Compound  Space group  System  Theory  Remark  Result
monoclinic Ga₂O₃  -  nearest-neighbor Mg_{Ga}–Ge_{Ga} pair, charge +1, spin 1/2, on the Ga site with 4 O at a mean 1.84 Å and the Ga site with 6 O at a mean 2.00 Å, about C1 symmetry, nucleus: O with 2 Ga at 1.90 Å and 1 Mg at 2.10 Å, with the most spin  PBEsol on HSE06 geometries  -  ¹⁷O isotropic hyperfine coupling constant -40.3 MHz; electron–nuclear dipolar coupling constant T for ¹⁷O (A∥ = A_iso + 2T) -67.5 MHz; ¹⁷O nuclear quadrupole coupling e²Qq/h -3.61 MHz; N↑ − N↓ in the atom's Voronoi cell 0.436 electrons
(110) MgF₂  -  reaction Mg* + F* + NH3(g) → Mg(NH2)* + HF(g) at a top Mg atom (originally bonded to 5 F), A = 1.58 nm² per surface cell  rev-vdW-DF2//r2SCAN+rVV10  not checked against measurements; a state may be metastable  energy change on ligand uptake 1.74 eV
the reaction CH3N(CH2)CH2CH2N(CH3)CH3* → CH3N(CH)CH2CH2N(CH3)CH3* + H* on Al-terminated Ni2Al3(10-11)  -  -  harmonic transition-state theory on RPBE//rev-vdW-DF2  the barrier may be too low, as DFT didn't follow the whole path  log10(k_f/s⁻¹) at 200 °C 5.0; log10(k_f/s⁻¹) at 300 °C 6.6; log10(k_f/s⁻¹) at 400 °C 7.8; log10 k_b (s⁻¹ per site, unit coverages) at 300 °C 6.6
product complex of the gas-phase abstraction Pt(MeCp)(CH3)3 + O → Pt(cyclo[C(CH2)CHCHCHCH])(CH3)3 + OH  -  spin multiplicity 3  ωB97X-D3(BJ)  -  C-H bond length (bond that breaks during the reaction) 3.29 Å; Mayer bond order of the C–H bond broken in the reaction 0.00; O-H internuclear distance for the bond formed in going from reactants to products 0.98 Å; Mayer bond order of the new O–H bond made by the reaction 0.95
GaAs  F-43m, #216  Ni_i at the As core of the full 60° dislocation, Burgers vector 1/2⟨110⟩, line along ⟨110⟩, glide plane (111), core structure: glide set, with a 5/7 ring and a single period, one defect per 16.0 Å of line  DFT (r2SCAN)  not checked against measurements  (+1/0) transition level above the bulk valence band maximum for the defect at the dislocation core 0.26 eV; charge transition level ε(+1/0) in the bulk, relative to the VBM 0.17 eV
sphalerite-type CdTe  -  point defect Pᵢ, Δμ_i = 0 for all elements, relative to the elemental phases  rev-vdW-DF2 with HSE06 band edges  a lower state may be missing; not checked against measurements  defect formation enthalpy with the Fermi energy at midgap 2.38 eV; stable charge state q at midgap E_F 1 e
OH-terminated α-cristobalite SiO₂(101) with 4.9 single Si-OH groups per nm²  -  band of the O-H stretch of weakly hydrogen-bonded OH bonded to Hf and Si (one mode per cell) at the reacting site after the step Ga-O-H* + HfCl4 → Ga-O-HfCl3* + HCl (earlier: GaMe3 binds at O-H and loses Me as CH4, then H2O replaces the grafted group's Me with OH, releasing CH4 (twice)), A_cell = 1.6 nm²  DFT-PBEsol  such values missed their lab check in r2SCAN+rVV10; another conformer than in r2SCAN+rVV10; the product may have lower forms  harmonic vibrational wavenumber ν̃ 3367 cm^-1
gaseous ScH(NMe2)2⁺  -  doublet, cation of: bis(dimethylamido)hydridoscandium  ωB97X-D3(BJ)  -  Sc–H interatomic distance (central atom to ligand) 1.806 Å; shortest Sc–N bond length (central atom to ligand) 1.899 Å; center-to-ligand d_max(Sc–N) 2.235 Å; H-Sc-N bond angle (min.) 113 degrees; largest H–Sc–N bond angle 123 degrees; ∠N–Sc–N 124 degrees
gaseous Ga(C5Me5)  -  name: (pentamethylcyclopentadienyl)gallium  G0W0@ωB97X-D3(BJ)//ωB97X-D3(BJ)  not checked against measurements  BE of occupied level 8 (levels counted from the highest, degeneracies grouped) 14.5 eV; BE of occupied level 9 (levels counted from the highest, degeneracies grouped) 14.6 eV; BE of occupied level 10 (levels counted from the highest, degeneracies grouped) 15.2 eV; BE of occupied level 11 (levels counted from the highest, degeneracies grouped) 15.3 eV; BE of occupied level 12 (levels counted from the highest, degeneracies grouped) 16.8 eV; BE of occupied level 13 (levels counted from the highest, degeneracies grouped) 19.8 eV
reaction RuCl₄* + AlCl₂* → AlCl₃* + RuCl₃* on the Al/Ru-terminated RuAl(110) surface  -  -  rev-vdW-DF2  this method missed its lab check; close to its periodic image, so may depend on the cell's size; the saddle is only one stage's, and another may be higher; DFT didn't follow the whole path  transition-state energy relative to the separately adsorbed reactants 0.80 eV
clean Nb(110)  -  ordered monolayer of the thiol C6H6S (R-SH → RS* + ½ H2, R = phenyl), packing density 5.21 molecules/nm², 2 per supercell  rev-vdW-DF2  -  mean number of surface anchoring bonds 3.5 per molecule; mean molecule–substrate sulfur–niobium bond distance 2.54 Å
ZrO₂ (Pca2₁)  -  in-plane lattice fixed to the polar phase's (101) plane at +2% biaxial strain, most stable orientation of this phase  HSE06 on r2SCAN+rVV10 geometries  not checked against measurements  offset of the highest occupied level from that of the polar Pca2_1 film, aligned at the anions 0.00 eV; conduction band minimum relative to that of the polar Pca21 film (aligned at the anions) 0.00 eV